Simulation summary

According to DFT (r2SCAN), Sc$_{2}$IrAl$_{3}$ [#194] has a magnetization M of 0.00 μ_B/atom.
At the r2SCANh level, MgCd2WO6 [C2] shows a magnetization M of 0.00 μ_B/atom.
According to DFT (r2SCAN), D019 Ti$_{3}$Al has a magnetization M of 0.00 μ_B/atom.
At the r2SCAN+rVV10 level, orthorhombic antiperovskite Ca$_{3}$AsN shows a magnetization M of 0.00 μ_B/atom.
According to r2SCAN+rVV10, MoCl4 [P2/m] has a magnetization M of 0.40 μ_B/atom.
According to DFT (r2SCAN), B1 NbC has a magnetization M of 0.00 μ_B/atom.
At the DFT-PBE level, LaPdBi [F-43m] shows a magnetization M of 0.00 μ_B/atom.
At the r2SCAN+U level, Ba$_{3}$Fe$_{4}$CrO$_{12}$ [#5] shows a magnetization M of 0.00 μ_B/atom.
At the DFT (r2SCAN) level, TiSiO$_{4}$ [#152] shows a magnetization M of 0.00 μ_B/atom.
According to r2SCANh, BeClF [Pna21] has a magnetization M of 0.00 μ_B/atom.
At the DFT-PBE level, Ba$_{2}$GdBiO$_{6}$ [#12] shows a magnetization M of 0.00 μ_B/atom.
According to r2SCAN+rVV10, K$_{2}$ClF [#166] has a magnetization M of 0.00 μ_B/atom.
According to DFT-PBE, AlB2-type U$_{2}$Ti has a magnetization M of 0.00 μ_B/atom.
According to DFT (r2SCAN), V$_{3}$AsTe$_{3}$ [#176] has a magnetization M of 0.00 μ_B/atom.
According to DFT (r2SCAN), HfZr2TiAl3 [P-6m2] has a magnetization M of 0.00 μ_B/atom.
At the r2SCAN+U level, Ba2FeGe2O7 [P-421m] shows a magnetization M of 0.00 μ_B/atom.
According to DFT (r2SCAN), Sr$_{2}$SnS$_{4}$ [#40] has a magnetization M of 0.00 μ_B/atom.
According to DFT (r2SCAN), Cs18Cu5O6Te6 [P-1] (remark: the magnetic order is undecided) has a magnetization M of 0.03 μ_B/atom.
At the DFT (r2SCAN) level, NaAlSeCl$_{2}$ [#46] shows a magnetization M of 0.00 μ_B/atom.
According to DFT (r2SCAN), LaMn$_{2}$GeSi [#107] has a magnetization M of 0.00 μ_B/atom.
At the DFT (r2SCAN) level, Y$_{4}$Pt$_{3}$Zn [#44] shows a magnetization M of 0.00 μ_B/atom.
According to DFT (r2SCAN), Tm4O5Te [P-3m1] (remark: 4f moments left out) has a magnetization M of 0.00 μ_B/atom.
According to r2SCAN+rVV10, Ba$_{3}$CrTe$_{5}$ [#193] has a magnetization M of 0.00 μ_B/atom.
At the DFT (r2SCAN) level, elpasolite Rb$_{2}$NaAlF$_{6}$ shows a magnetization M of 0.00 μ_B/atom.